Calculated properties

Within vdW-DF2, K2CaTiS4 in P2/m is found to have a calculated lowest direct band-gap energy E_dir of 0.417 eV. Lu3TeS2 in P-3m1 was studied in PBEsol, where its resistivity–mean free path product in the basal plane equals 14.27 10⁻¹⁶ Ω m², its ρλ figure of merit for c-axis transport equals 19.92 10⁻¹⁶ Ω m², its Poisson's ratio (Hill) equals 0.300, its longitudinal acoustic velocity (polycrystalline average) equals 4.023 km s⁻¹, its transverse acoustic velocity v_T in polycrystalline form equals 2.149 km s⁻¹ and its elastic-constant Debye temperature T_D equals 258.8 K.